Computed values

When rhombohedral ordered Mg0.5Cd1.5Pd3Si (space group R3m, #160) is calculated with PET-MAD-S 1.6 (machine-learned potential) (remark: doubtful: the cell and its end members may not have kept one structure), the energy relative to the composition-weighted average of Mg2Pd3Si and Cd2Pd3Si in their R-3m forms is -5.690 meV/atom. When rhombohedral ordered Mg1.5Cd0.5Pd3Si (space group R3m, #160) is calculated with r2SCAN+rVV10 (remark: doubtful: it includes the strain energy of another functional's geometry), the energy relative to the composition-weighted average of Mg2Pd3Si and Cd2Pd3Si in their R-3m forms is -3.613 meV/atom.